First-principles data

We ran rev-vdW-DF2 on CNH2* → NH2* + C* on N/Ti-terminated TiN(100) (remark: this method missed its lab check) and found that its activation barrier relative to the adsorbed reactant is 0.71 eV.
We ran optB88-vdW//rev-vdW-DF2 on the reaction MoH2Cp2* → MoH2(Cp)* + (Cp)* on Mo(110) precovered with 1.1 (Cp) per nm² (1.75 nm² surface supercell) (remark: the same calculation in rev-vdW-DF2 missed its lab check on clean surfaces' barriers; it may split as it lands; the barrier may be far too high, as the path may not begin at the reactant's lowest pose) and found that its activation barrier relative to the adsorbed reactant is 0.42 eV.
When the reaction CCC* → C2* + C* on Si-terminated ZrSi2(021) (axes c < a < b) is calculated with RPBE//rev-vdW-DF2 (remark: the surface itself rearranges), the activation barrier relative to the adsorbed reactant is 1.48 eV.
When the dissociation step *CHOH → *CH + *OH on the (0001) facet of Co is calculated with r²SCAN+rVV10//rev-vdW-DF2 (remark: the same calculation in rev-vdW-DF2 missed its lab check), the activation barrier relative to the adsorbed reactant is 0.63 eV.
We ran r²SCAN+rVV10//rev-vdW-DF2 on the dissociation of adsorbed BC into adsorbed B and C on the (10-15) surface of ruthenium (remark: the same calculation in rev-vdW-DF2 missed its lab check) and found that its activation barrier relative to the adsorbed reactant is 1.08 eV.
When cleavage of hydrogen from surface-bound CH2CN, with CHCN and H both staying adsorbed, on NiSi2(111) terminated by silicon is calculated with rev-vdW-DF2 (remark: this method missed its lab check), the activation barrier relative to the adsorbed reactant is 1.22 eV.
We ran r²SCAN+rVV10//rev-vdW-DF2 on cleavage of hydrogen from surface-bound N(CH3)2, with CH3NCH2 and H both staying adsorbed, on CoSi2(111) terminated by silicon (remark: the same calculation in rev-vdW-DF2 missed its lab check) and found that its activation barrier relative to the adsorbed reactant is 1.34 eV.
We ran rev-vdW-DF2 on the dissociation of adsorbed CH2CHCHO into adsorbed CHCHCHO and H on Cu(111) (remark: this method missed its lab check) and found that its activation barrier relative to the adsorbed reactant is 1.28 eV and its transition-state energy referenced to the vapour-phase reactant is 0.46 eV.